DFT results

Within r²SCAN+U+rVV10, lead manganite (Fd3̄m) is found to have a density of 8.40 g/cm³ and a states at Fermi level of 0.486 per eV per atom.